Calculations on the strontium yttrium protactinium nitride Sr2YPaN4 (P2/m, no. 10) with r²SCAN shifted to the HSE06 gap yield a static refractive index n(0) of 2.53, a high-frequency dielectric constant of 6.40, an index of refraction n for 589 nm light of 2.86, an optical birefringence (λ → ∞) of 0.126, a birefringence Δn at 589 nm of 0.232 and a threshold energy for direct absorption of 1 per micrometer of 2.07 eV. With r²SCAN shifted to the HSE06 gap, we obtain for PbTiTeO6 (P-31c) a static refractive index n(0) of 2.11, a high-frequency dielectric constant of 4.45, an index of refraction n for 589 nm light of 2.18, an optical birefringence (λ → ∞) of 0.047, a birefringence Δn at 589 nm of 0.044 and a threshold energy for direct absorption of 1 per micrometer of 3.90 eV. With r²SCAN+rVV10 shifted to the HSE06 gap, we obtain for Cs2NaAs7 (P21/c) a static refractive index n(0) of 2.60, a high-frequency dielectric constant of 6.78, an index of refraction n for 589 nm light of 3.04, an optical birefringence (λ → ∞) of 0.047, a birefringence Δn at 589 nm of 0.054 and a threshold energy for direct absorption of 1 per micrometer of 2.27 eV. With r²SCAN+rVV10 shifted to the HSE06 gap, we obtain for ZnIn2Te2Se2 (P1, no. 1) a static refractive index n(0) of 2.80, a high-frequency dielectric constant of 7.83, an index of refraction n for 589 nm light of 3.23, an optical birefringence (λ → ∞) of 0.095, a birefringence Δn at 589 nm of 0.090 and a threshold energy for direct absorption of 1 per micrometer of 1.77 eV. Calculations on RbAuZrS3 (P21/m) with r²SCAN+rVV10 shifted to the HSE06 gap yield a static refractive index n(0) of 3.52, a high-frequency dielectric constant of 12.4, an index of refraction n for 589 nm light of 2.76, an optical birefringence (λ → ∞) of 2.076, a birefringence Δn at 589 nm of 0.257 and a threshold energy for direct absorption of 1 per micrometer of 0.58 eV. With r²SCAN shifted to the HSE06 gap, we obtain for the magnesium plutonium oxide MgPu2O8 (C2/m, no. 12) a static refractive index n(0) of 2.25, a high-frequency dielectric constant of 5.06, an index of refraction n for 589 nm light of 2.37, an optical birefringence (λ → ∞) of 0.674, a birefringence Δn at 589 nm of 0.783 and a reciprocal dispersive power of 12. Calculations on Ca3(BO3)2 (P-1, no. 2) with r²SCAN shifted to the HSE06 gap yield a static refractive index n(0) of 1.71, a high-frequency dielectric constant of 2.93, an index of refraction n for 589 nm light of 1.73, an optical birefringence (λ → ∞) of 0.063, a birefringence Δn at 589 nm of 0.065 and a reciprocal dispersive power of 60. With r²SCAN+rVV10 shifted to the HSE06 gap, we obtain for the cesium platinum phosphide Cs2PtP2 (Cmcm, no. 63) a static refractive index n(0) of 2.68, a high-frequency dielectric constant of 7.19, an index of refraction n for 589 nm light of 3.53, an optical birefringence (λ → ∞) of 0.482, a birefringence Δn at 589 nm of 1.361 and a threshold energy for direct absorption of 1 per micrometer of 1.98 eV. With r²SCAN+rVV10 shifted to the HSE06 gap, we obtain for Cs2SrI2Cl2 (I4/mmm, no. 139) a static refractive index n(0) of 1.72, a high-frequency dielectric constant of 2.95, an index of refraction n for 589 nm light of 1.75, an optical birefringence (λ → ∞) of 0.027, a birefringence Δn at 589 nm of 0.031 and a reciprocal dispersive power of 31. Calculations on TlCr(SO4)2 (C2/m) with r²SCAN+U shifted to the HSE06 gap yield a static refractive index n(0) of 1.73, a high-frequency dielectric constant of 3.01, an index of refraction n for 589 nm light of 1.76, an optical birefringence (λ → ∞) of 0.026, a birefringence Δn at 589 nm of 0.027 and a reciprocal dispersive power of 43. Calculations on Y3Ti4O12 (Pnma) with r²SCAN+U shifted to the HSE06 gap yield a static refractive index n(0) of 2.33, a high-frequency dielectric constant of 5.41, an optical birefringence (λ → ∞) of 0.307, a birefringence Δn at 589 nm of 0.501, a threshold energy for direct absorption of 1 per micrometer of 1.63 eV and a calculated absorption onset energy minus bandgap of 0.06 eV. Calculations on pyroxmangite (MnSiO3) (P-1, no. 2) with r²SCAN+U shifted to the HSE06 gap yield a static refractive index n(0) of 1.71, a high-frequency dielectric constant of 2.93, an index of refraction n for 589 nm light of 1.73, an optical birefringence (λ → ∞) of 0.015, a birefringence Δn at 589 nm of 0.016 and a reciprocal dispersive power of 56. Experimentally, MnSiO3 (rhodonite, P-1) has a refractive index of 1.733 (at 589 nm) and a size of the birefringence of 0.011 (single crystal, at 589 nm).